- HfSiO<sub>4</sub> in I4<sub>1</sub>/amd, #141, complex of a Ti atom occupying a Hf lattice site and a Si-on-Hf antisite defect, charge -1, spin 1/2, about Cs symmetry, nucleus: Si with 4 O at 1.62 to 1.63 Å, 3.41 Å from the atom with the most spin: PBEsol on HSE06 geometries (remark: the isotropic part lacks core polarization) Fermi-contact hyperfine coupling a for silicon-29 -9.79 MHz, ²⁹Si dipolar hyperfine coupling T (A∥ = a<sub>iso</sub> + 2T) -0.80 MHz
- thermal ALD of Ni2Al3 on Al-terminated Ni2Al3(10-11) from NiCp2, then AlH3(N(CH3)3), doses: 10 Pa for 2 s then 100 Pa for 10 s, with 5 s purges: a mean-field microkinetic model on optB88-vdW//rev-vdW-DF2 (worse than guessing on published processes) (remark: this model missed its lab check; the model has no sink for the precursor's carbon, so any that stays limits growth; some by-products' volatility is assumed; the cycles deposit an excess of the co-reactant's metal, with solid Al4C3 favoured; the co-reactant alone keeps depositing its own metal) net GPC (Al, 100 °C) 2700 atoms/nm², net GPC (Ni, 100 °C) 0.00 atoms/nm²
- WCl<sub>5</sub> + PH<sub>3</sub> → W(PH<sub>2</sub>)Cl<sub>4</sub> + HCl (gas-phase protonolysis): ωB97X-D3(BJ) r(W–P) for the bond formed in the first product 2.33 Å, Mayer bond order (MBO) of the newly formed W–P bond in the first product 1.36, Hirshfeld charge of W in the first product 0.43 e, length of the new hydrogen–chlorine bond in the second reaction product 1.28 Å, H-Cl Mayer BO (bond formed, product 2) 0.99
- CdTe, Pd atom occupying a Cd lattice site, net spin moment: 2 μB for charge 0, 1 μB for charge -1: HSE06 (remark: such values missed their lab check) E(q = 0, R<sub>eq</sub> of q = -1) − E(q = 0, R<sub>eq</sub> of q = 0) 0.19 eV, mean number of phonons emitted (Huang–Rhys factor) on relaxing in charge state 0 from the charge -1 geometry 23, ħω_eff, charge state q = 0, along the 0/-1 configuration coordinate 7 meV, E(q = -1, R<sub>eq</sub> of q = 0) − E(q = -1, R<sub>eq</sub> of q = -1) 0.20 eV, mean number of phonons emitted (Huang–Rhys factor) on relaxing in charge state -1 from the charge 0 geometry 23, ħω_eff, charge state q = -1, along the 0/-1 configuration coordinate 7 meV